Computed values

Li2SnF6 (P-31m) | PBEsol | mean atomic volume 11 A^3/atom
Cd3Ga3Bi3SeS2 (Cm) | r2SCAN | mean atomic volume 29 A^3/atom
CaMg2NAs (P4/mmm) | PET-OMat-S+D3(BJ) (machine-learned potential) | mean atomic volume 17 A^3/atom
HgZn4Se4Te (Imm2) | Stillinger-Weber (force field) | mean atomic volume 25 A^3/atom